Computed values

* MgY2SiO6 in R-3, No. 148: r2SCAN+rVV10 calculated VBM–CBM gap 5.80 eV